First-principles data

At the HSE level, the H-decorated V_O near the interface between the (100) face of orthorhombic HfO2 and amorphous SiO2 (0.7 Å into the orthorhombic HfO2 from interface 1) (remark: one site in one model; a metastable level; the passivant doesn't stay bonded at the defect; its depth differs with its charge; this method missed its lab check) shows a trap level Et(+2/+1) referenced to EV of orthorhombic HfO2 of 1.80 eV.
At the HISS level, hydrogen at an interstitial site near the junction of orthorhombic-phase HfO2(100) and amorphous Al2O3 (6.3 Å into the orthorhombic HfO2 from interface 2, bonded to 1 O at charge +1, bonded to 2 Hf at charge -1) (remark: one site in one model; a metastable level in HSE06; the H stays a proton, with its electrons on the stack's own atoms; the same calculation in HSE06 missed its lab check) shows a trap level Et(0/-1) referenced to EV of orthorhombic HfO2 of 2.88 eV.